Calculated properties

* ZnSiN2 [R3m], neutral Si vacancy, 28-atom cell: PBEsol (remark: doubtful: the moment doesn't fit the electron count, so bands are partly filled on this k-mesh) total spin moment m$_{s}$ of the cell 1.229 Bohr magnetons, highest spin magnetic moment among all atomic sites 0.684 Bohr magnetons
* tetragonal ZrO$_{2}$, Zr-site Ta (TaZr), doped with 12.5% tantalum: LAK total spin moment m$_{s}$ of the cell 1 Bohr magnetons, highest spin magnetic moment among all atomic sites 0.700 Bohr magnetons
* tetragonal ordered Sn$_{0.5}$Si$_{0.5}$O$_{2}$ [#141], neutral Si vacancy (VSi), 36-atom simulation cell: r2SCAN total spin moment m$_{s}$ of the cell 4 Bohr magnetons, highest spin magnetic moment among all atomic sites 0.754 Bohr magnetons
* hexagonal ordered W$_{0.5}$Mo$_{0.5}$O$_{2}$ [#187], W-site Hf (HfW), 1 of 4 replaced: PBE0 (remark: doubtful) total spin moment m$_{s}$ of the cell 0.222 Bohr magnetons, highest spin magnetic moment among all atomic sites 0.037 Bohr magnetons
* trigonal ordered In$_{0.25}$Ga$_{0.75}$Se$_{0.25}$S$_{0.75}$ [#156], Se-site P (PSe), 1 of 4 replaced: PBEsol+D3(BJ) (remark: doubtful) total spin moment m$_{s}$ of the cell 0.410 Bohr magnetons, highest spin magnetic moment among all atomic sites 0.040 Bohr magnetons
* LaTi2TaO8 [I-4m2], Sb substituting for Ti (site 1 of 2), 1 in 6: r2SCAN (remark: doubtful: the moment doesn't fit the electron count, so bands are partly filled on this k-mesh) total spin moment m$_{s}$ of the cell 0.778 Bohr magnetons, highest spin magnetic moment among all atomic sites 0.153 Bohr magnetons
* chalcopyrite CuInS$_{2}$ [#122], Cu-site Co (CoCu), 1 of 8 replaced: PBEsol total spin moment m$_{s}$ of the cell 2.073 Bohr magnetons, highest spin magnetic moment among all atomic sites 1.637 Bohr magnetons
* As$_{2}$Te$_{3}$, neutral Te-on-As antisite defect (TeAs) in a sheet, 30-atom simulation cell: PBEsol (remark: doubtful: it relaxed to a cell whose proportions differ from the given one's by over 8%) total spin moment m$_{s}$ of the cell 1 Bohr magnetons, highest spin magnetic moment among all atomic sites 0.169 Bohr magnetons
* vacancy-ordered double perovskite Rb$_{2}$TeCl$_{6}$ [#225], neutral Cl self-interstitial (Cl$_{\mathrm{i}}$), 36-atom simulation cell: PBE total spin moment m$_{s}$ of the cell 1 Bohr magnetons, highest spin magnetic moment among all atomic sites 0.226 Bohr magnetons
* trigonal cadmium zinc selenide (CdZn$_{2}$Se$_{3}$) [#156], neutral Cd vacancy (VCd), 24-atom simulation cell: PBE (remark: doubtful: the moment doesn't fit the electron count, so bands are partly filled on this k-mesh) total spin moment m$_{s}$ of the cell 0.778 Bohr magnetons, highest spin magnetic moment among all atomic sites 0.073 Bohr magnetons
* β-Si$_{3}$N$_{4}$, N-site O (ON) (site 2 of 2), 1 of 16 replaced: PBEsol (remark: doubtful) total spin moment m$_{s}$ of the cell 0.098 Bohr magnetons, highest spin magnetic moment among all atomic sites 0.009 Bohr magnetons
* trigonal ordered Mg$_{2}$Ge$_{0.5}$Si$_{0.5}$O$_{4}$ [#156], neutral Mg vacancy (VMg) (site 1 of 2), 28-atom simulation cell: PBE total spin moment m$_{s}$ of the cell 2 Bohr magnetons, highest spin magnetic moment among all atomic sites 0.418 Bohr magnetons
* tetragonal ordered Ta$_{0.5}$Nb$_{0.5}$Co$_{3}$ [#123], Co-site Cu (CuCo) (next to 8 Co and 4 Ta), doped with 8.33% copper: PBE total spin moment m$_{s}$ of the cell 0.058 Bohr magnetons, highest spin magnetic moment among all atomic sites 0.009 Bohr magnetons
* rhombohedral gallium aluminum oxide (GaAlO$_{3}$) [#148], Ga-site Co (CoGa), 1 of 8 replaced: r2SCAN total spin moment m$_{s}$ of the cell 4 Bohr magnetons, highest spin magnetic moment among all atomic sites 2.929 Bohr magnetons
* rhombohedral PbCdI₄ [R3̄m], In_Pb, on 1 of 4 sublattice sites: vdW-DF (remark: doubtful: the moment doesn't fit the electron count, so bands are partly filled on this k-mesh) total spin moment m$_{s}$ of the cell 0.778 Bohr magnetons, highest spin magnetic moment among all atomic sites 0.243 Bohr magnetons
* rhombohedral copper chromium sulfide (CuCrS$_{2}$) [#160], neutral Cu-on-Cr antisite defect (CuCr), 28-atom simulation cell: r2SCAN (remark: doubtful: the moment doesn't fit the electron count, so bands are partly filled on this k-mesh) total spin moment m$_{s}$ of the cell 16.15 Bohr magnetons, highest spin magnetic moment among all atomic sites 2.962 Bohr magnetons
* BiSbTe$_{3}$, neutral Te-on-Bi antisite defect (TeBi) in a sheet, 20-atom simulation cell: LDA (remark: doubtful) total spin moment m$_{s}$ of the cell 0.012 Bohr magnetons, highest spin magnetic moment among all atomic sites 0.002 Bohr magnetons
* orthorhombic silver oxide (Ag$_{2}$O$_{3}$) [#43], neutral Ag vacancy (VAg), 30-atom simulation cell: r2SCAN+D3(BJ) total spin moment m$_{s}$ of the cell 3 Bohr magnetons, highest spin magnetic moment among all atomic sites 1.008 Bohr magnetons
* monoclinic Cd$_{3}$SSe$_{2}$ [#8], S-site As (AsS) (site 1 of 2), 1 of 6 replaced: r2SCAN total spin moment m$_{s}$ of the cell 1 Bohr magnetons, highest spin magnetic moment among all atomic sites 0.299 Bohr magnetons
* ZrGeO4 [P4/nbm], In substituting for Ge, 1 in 4: PBEsol total spin moment m$_{s}$ of the cell 1 Bohr magnetons, highest spin magnetic moment among all atomic sites 0.093 Bohr magnetons
* trigonal magnesium cadmium zinc oxide (MgCdZnO$_{3}$) [#156], Mg-site Li (LiMg), 1 of 4 replaced: PBEsol (remark: doubtful) total spin moment m$_{s}$ of the cell 0.021 Bohr magnetons, highest spin magnetic moment among all atomic sites 0.002 Bohr magnetons
* cubic Li$_{3}$SbTe$_{4}$ [#215], neutral Li vacancy (VLi), 32-atom simulation cell: PBE total spin moment m$_{s}$ of the cell 0.993 Bohr magnetons, highest spin magnetic moment among all atomic sites 0.090 Bohr magnetons
* In2AlGaS6 [R3], Pb substituting for In (site 1 of 2), 1 in 6: PBEsol (remark: doubtful) total spin moment m$_{s}$ of the cell 0.250 Bohr magnetons, highest spin magnetic moment among all atomic sites 0.034 Bohr magnetons
* tetragonal LuOI [#129], I-site Te (TeI), 1 of 8 replaced: PBE+D3(BJ) (remark: doubtful) total spin moment m$_{s}$ of the cell 0.332 Bohr magnetons, highest spin magnetic moment among all atomic sites 0.119 Bohr magnetons